Simulation summary

Calculations on triclinic KCdBS₃ (P1) with DFT (r2SCAN) yield a density of 3.07 g/cm^3, a signed distance to the hull of all other phases (positive above) of 103 meV/atom and an energy of cohesion of 3.68 eV per atom.